DFT results

With HSE06 hybrid DFT, we obtain for the complex formed by a Si atom occupying an Al lattice site and a Ge atom occupying an Al lattice site in AlN (charge-state-specific ground-state geometry) (remark: the pair may not be bound; its two charges lie on unlike sites or axes; not checked against measurements) a defect level E(+2/0) − Ev, hydrostatic strain with ΔV/V₀ = -1.5% of 4.168 eV, a defect level E(+2/0) − Ev, hydrostatic strain with ΔV/V₀ = +1.5% of 4.028 eV, a (+2/0) charge transition level above the VBM at -2% biaxial strain in the (001) plane of 4.267 eV, a (+2/0) charge transition level above the VBM at +2% biaxial strain in the (001) plane of 3.897 eV, a (+2/0) charge transition level above the VBM at -1% strain under uniaxial stress along [100], most favorable defect orientation of 4.128 eV and a (+2/0) charge transition level above the VBM at +1% strain under uniaxial stress along [100], most favorable defect orientation of 4.059 eV.

With HSE06 hybrid DFT, we obtain for a Be atom occupying a Si lattice site in 4H-SiC (charge-state-specific ground-state geometry) (remark: not checked against measurements) a defect level E(-1/-2) − Ev, hydrostatic strain with ΔV/V₀ = -1.5% of 1.170 eV, a defect level E(-1/-2) − Ev, hydrostatic strain with ΔV/V₀ = +1.5% of 1.190 eV, a (-1/-2) charge transition level above the VBM at -2% biaxial strain in the (001) plane of 1.120 eV, a (-1/-2) charge transition level above the VBM at +2% biaxial strain in the (001) plane of 1.112 eV, a (-1/-2) charge transition level above the VBM at -1% strain under uniaxial stress along [100], most favorable defect orientation of 1.125 eV and a (-1/-2) charge transition level above the VBM at +1% strain under uniaxial stress along [100], most favorable defect orientation of 1.156 eV.

Calculations on interstitial Mo in monoclinic HfO2 (P21/c) (in its lowest form at each charge) with HSE06 hybrid DFT (remark: the spin is unsure; the supercell may bias an open shell's anisotropy; not checked against measurements) yield a defect level E(+1/0) − Ev, hydrostatic strain with ΔV/V₀ = -1.5% of 4.407 eV, a defect level E(+1/0) − Ev, hydrostatic strain with ΔV/V₀ = +1.5% of 4.427 eV, a (+1/0) charge transition level above the VBM at -2% biaxial strain in the (001) plane of 4.418 eV, a (+1/0) charge transition level above the VBM at +2% biaxial strain in the (001) plane of 4.412 eV, a defect level E(+1/0) − Ev, uniaxially stressed along [100] to -1% strain of 4.412 eV and a defect level E(+1/0) − Ev, uniaxially stressed along [100] to +1% strain of 4.407 eV.